{"formula": "Sb2SnTe4", "sg": "R-3m, No. 166", "case": "zinc-on-tin substitution, 1 in 4", "xc": "HSE06 hybrid DFT", "calculated widest DOS gap near the Fermi level EF [eV]": 0.483, "calculated gap between the highest occupied and lowest unoccupied levels [eV]": 0.483}
{"formula": "SrUO4", "sg": "R-3m", "case": "Se substituting for O (10-fold site), 1 in 16", "xc": "HSE06 hybrid DFT", "calculated widest DOS gap near the Fermi level EF [eV]": 2.970, "calculated gap between the highest occupied and lowest unoccupied levels [eV]": 2.970}